DFT results

TiC (titanium carbide) (Fm-3m), solute Rh atoms, rich limits set by the pure elements or spontaneous vacancies, ignoring other compounds; r2SCAN (remark: this method missed its lab check; this route is in doubt); equilibrium activation energy Q for diffusion via Ti vacancies in the Ti-rich limit, measured from its lowest-energy site: 9.57 eV; equilibrium activation energy for diffusion by the Ti vacancy mechanism, relative to its most stable site (C-rich limit): 8.77 eV
Ti5Si3 (pentatitanium trisilicide) (P63/mcm), solute Be atoms, rich limits set by the pure elements or spontaneous vacancies, ignoring other compounds; optB86b-vdW on r2SCAN geometries (remark: the same calculation in r2SCAN missed its lab check; this route is in doubt); equilibrium activation energy Q for diffusion via Ti vacancies in the Ti-rich limit, measured from its lowest-energy site: 6.98 eV; equilibrium activation energy for diffusion by the Ti vacancy mechanism, relative to its most stable site (Si-rich limit): 3.90 eV